{"formula": "tetragonal K2TeBr2Cl4", "sg": "I4/m, tetragonal", "xc": "r2SCAN+rVV10", "net magnetization [μ_B/atom]": 0.00}
{"formula": "orthorhombic ZrSnSe4", "sg": "Imm2, orthorhombic", "xc": "r2SCAN meta-GGA", "theoretical density [g/cc]": 5.24, "formation energy ΔEcp relative to the most competing phases [meV per atom]": 54, "atomization energy per atom [eV atom⁻¹]": 4.12}
{"formula": "double perovskite calcium orthotellurate", "xc": "r2SCAN meta-GGA", "net magnetization [μ_B/atom]": 0.00}
{"formula": "Y3Ni2Ga9", "sg": "Immm", "case": "(012) surface, no spin", "xc": "r2SCAN meta-GGA", "surface energy [J/m2]": 1.23}